Formula & Symmetry & Case & Theory & Remark & Isotropic ¹⁷O HFCC [MHz] & Uniaxial hyperfine constant b of the oxygen-17 nucleus (A∥ = a + 2b) [MHz] & ¹⁷O nuclear quadrupole coupling e²Qq/h [MHz] & Voronoi spin population of the atom [electrons] \\
\hline
alpha-alumina & #167 & Au$_\text{Al}$, charge 0, spin 1, about C3 symmetry, nucleus: O with 4 Al at 1.83 to 2.00 Å, 4.21 Å from the atom with the most spin, mean of 3 alike & DD-PBE0 on HSE06 geometries & - & -2.63 & -0.81 & 2.17 & 0.008 \\
monoclinic hafnium oxide & - & Te$_\text{O}$, charge +1, spin 1/2, on the O site with 3 Hf at a mean 2.08 Å, about C1 symmetry, nucleus: O with 4 Hf at 2.08 to 2.33 Å, 2.84 Å from the atom with the most spin & DD-PBE0 on HSE06 geometries & this charge is never the stable one & -9.44 & -2.13 & -1.24 & 0.016 \\
baddeleyite (zirconia) & - & (Ge$_\text{Zr}$ + Ge$_\text{Zr}$) complex, charge +1, spin 1/2, about Ci symmetry, nucleus: O with 3 Zr at 2.09 to 2.19 Å, 2.5 Å from the atom with the most spin, mean of 2 alike & PBEsol on HSE06 geometries & - & -5.78 & -3.87 & -1.28 & 0.023 \\